## Fr2NbOF5 (space group I4mm, no. 107)
r2SCAN+rVV10 results
average volume per atom: 21.9 A^3/atom